a freestanding (100)-oriented tetragonal Hf<sub>0.5</sub>Zr<sub>0.5</sub>O<sub>2</sub> (P42/nmc) thin film with a thickness of 8 cation layers (indexing cell: 3.6 × 3.6 × 5.2 Å, cation order: alternating Hf/Zr planes, H<sub>2</sub>O coverage: 1 per 37 Å² cell on each face) was studied in r2SCAN+rVV10 (remark: not checked against measurements; it may have no barrier to the lower form; only metastable), where its mean bond length of O bound to 3 cations (at the surface) equals 2.10 Å, its mean Bader charge of O bound to 3 cations (at the surface) equals -1.31 e, its mean bond length of OH bound to 1 cation (at the surface) equals 2.02 Å, its mean Bader charge of OH bound to 1 cation (at the surface) equals -0.68 e, its mean bond length of OH bound to 2 cations (at the surface) equals 2.21 Å and its mean Bader charge of OH bound to 2 cations (at the surface) equals -0.71 e.